compound & case & method & remark & result \\
\hline
pristine Ru(0001) & Sn atom (in C6H18N3Sn; bonded to 3 N, and to Ru of the surface) of reacted Sn(NMe2)4 (split into C6H18N3Sn (on Ru) and C2H6N (on Ru)), adsorbate coverage of 0.99 per nm² & r2SCAN ΔSCF on r2SCAN+rVV10 geometries & not checked against measurements; other products may be lower & core-level Sn 3d5/2 binding-energy shift (relative to Sn bonded to 4 N in gaseous Sn(NMe2)4, after adding the adsorbate-free surface's work function) -0.80 eV; initial-state part of the Sn 3d5/2 shift (relative to Sn bonded to 4 N in gaseous Sn(NMe2)4, after adding the adsorbate-free surface's work function) 1.49 eV; final-state (screening) part of the Sn 3d5/2 shift (relative to Sn bonded to 4 N in gaseous Sn(NMe2)4, after adding the adsorbate-free surface's work function) -2.29 eV \\
gaseous tetrakis(dimethylamido)tin (Sn(NMe2)4) & Sn atom (bonded to 4 N), molecule in isolation & PBEsol ΔSCF on r2SCAN+rVV10 geometries & - & core-level Sn 3d5/2 binding-energy shift (relative to Sn bonded to 4 C in gaseous SnMe4) 0.15 eV \\
bare W(110) & Sn atom (in C4H12N2Sn; bonded to 2 N, and to 4 W of the surface) of reacted Sn(NMe2)4 (split into C4H12N2Sn (on W) and 2 × C2H6N (on W)), coverage 0.88 per nm² & r2SCAN ΔSCF on r2SCAN+rVV10 geometries & not checked against measurements; other products may be lower & core-level Sn 3d5/2 binding-energy shift (relative to Sn bonded to 4 N in gaseous Sn(NMe2)4, after adding the adsorbate-free surface's work function) -1.35 eV; initial-state part of the Sn 3d5/2 shift (relative to Sn bonded to 4 N in gaseous Sn(NMe2)4, after adding the adsorbate-free surface's work function) 1.37 eV; final-state (screening) part of the Sn 3d5/2 shift (relative to Sn bonded to 4 N in gaseous Sn(NMe2)4, after adding the adsorbate-free surface's work function) -2.72 eV \\
RuAl(110) (clean surface) & Sn atom (bonded to 3 Cl, and to Ru of the surface) of intact adsorbed SnCl4, adsorbate coverage of 1.00 per nm² & PBEsol ΔSCF on r2SCAN+rVV10 geometries & not checked against measurements; partly dissociated, with a bond stretched by over 18%; at best metastable, as a reacted form is lower & Sn 3d5/2 BE shift from Sn with 4 bonded Cl neighbors in SnCl4 vapor (WF of the adsorbate-free surface added) -4.21 eV \\
hydroxylated w-ZnO(0001) with a bridging OH coverage of 5.6 nm⁻² & Sn atom (in C6H18N3Sn; bonded to 3 N, and to 2 O of the surface) of the adsorbed product of the step O-H* + Sn(NMe2)4 → O-Sn(NMe2)3* + HNMe2, adsorbate coverage of 0.92 per nm² & HSE06 ΔSCF on r2SCAN+rVV10 geometries & not checked against measurements; the slab has an unscreened polarization field; the product may have lower forms & core-level Sn 3d5/2 binding-energy shift (relative to Sn bonded to 4 N in gaseous Sn(NMe2)4) -2.28 eV \\
gaseous (tert-butyl)tris(dimethylamido)tin (Sn(tBu)(NMe2)3) & Sn atom (bonded to 3 N and C), molecule in isolation & r2SCAN ΔSCF on r2SCAN+rVV10 geometries & - & core-level Sn 3d5/2 binding-energy shift (relative to Sn bonded to 4 C in gaseous SnMe4) -0.05 eV; initial-state part of the Sn 3d5/2 shift (relative to Sn bonded to 4 C in gaseous SnMe4) 0.29 eV; final-state (screening) part of the Sn 3d5/2 shift (relative to Sn bonded to 4 C in gaseous SnMe4) -0.34 eV \\
α-cristobalite SiO2(101) surface with 4.9 single silanol groups per nm² & Sn atom (bonded to 4 Cl, and to O of the surface) of intact adsorbed SnCl4, adsorbate coverage of 0.61 per nm² & HSE06 ΔSCF on r2SCAN+rVV10 geometries & not checked against measurements & Sn 3d5/2 CLS relative to Sn coordinated to 4 Cl in an isolated SnCl4 molecule -1.03 eV \\
gaseous bis(1-dimethylamino-2-methyl-2-propoxo)tin (Sn(dmamp)2) & Sn atom (bonded to 2 O and 2 N), molecule in isolation & HSE06 ΔSCF on r2SCAN+rVV10 geometries & - & core-level Sn 3d5/2 binding-energy shift (relative to Sn bonded to 4 C in gaseous SnMe4) -0.48 eV \\